Computed values

| Compound | Space group | Case | Functional | Result |
|---|---|---|---|---|
| LaYNb2O8 | C2 | -1.5% uniaxial strain along [010] | PBE | longest distance from La to its first shell of neighbours 2.508 Å; mean transverse strain 0.267 % |
| orthorhombic LaLuAl2O6 | Imm2, no. 44 | (100) in-plane biaxial strain of -1.5% | PBEsol | longest distance from La to its first shell of neighbours 2.475 Å; strain normal to the (100) plane 0.899 % |
| orthorhombic LaGaO3 (lanthanum gallate) | Imma, no. 74 | +1.5% [001] uniaxial strain | PBE | longest distance from La to its first shell of neighbours 2.516 Å; mean transverse strain -0.451 % |
| monoclinic La2ScAlO6 | C2/m, no. 12 | (100) in-plane biaxial strain of +1.5% | r2SCAN | longest distance from La to its first shell of neighbours 2.544 Å; strain normal to the (100) plane -1.108 % |
| orthorhombic LaAu | Cmcm, no. 63 | (001) in-plane biaxial strain of +1% | r2SCAN | longest distance from La to its first shell of neighbours 3.278 Å; strain normal to the (001) plane -1.180 % |
| monoclinic BaLaBiCl8 | C2, no. 5 | -1% [010] uniaxial strain | PBEsol | longest distance from La to its first shell of neighbours 2.880 Å; mean transverse strain 0.292 % |
| orthorhombic LiLaPbP2 | Pmmm, no. 47 | +0.75% [100] uniaxial strain | PBE | longest distance from La to its first shell of neighbours 3.138 Å; mean transverse strain -0.121 % |
| monoclinic LaY3Pt4Bi4 | Cm, no. 8 | (001) in-plane biaxial strain of +2.4% | PBEsol | longest distance from La to its first shell of neighbours 3.016 Å; strain normal to the (001) plane -2.029 % |
| orthorhombic LaSb2 (lanthanum diantimonide) | Cmcm, no. 63 | - | PBEsol | longest distance from La to its first shell of neighbours 3.653 Å |
| NaLaAg2Zn2 | Cm | -0.8% uniaxial strain along [010] | PBEsol | longest distance from La to its first shell of neighbours 3.772 Å; mean transverse strain 0.281 % |
| La4LuSc3O12 | P-1 | +1% uniaxial strain along [001] | r2SCAN | longest distance from La to its first shell of neighbours 3.012 Å; mean transverse strain -0.275 % |
| monoclinic La2Lu2N3F3 | Pm, no. 6 | (001) in-plane biaxial strain of +2% | r2SCAN | longest distance from La to its first shell of neighbours 2.736 Å; strain normal to the (001) plane -1.899 % |